In experiments on SnO2 (P42/mnm), the band gap is 3.7 eV (n-type). hybrid DFT (HSE06) predicts that the (0001) facet of trigonal SnO₂ (space group P3₂21, no. 154) (6.3 Å slab) has a calculated Eg of 2.92 eV.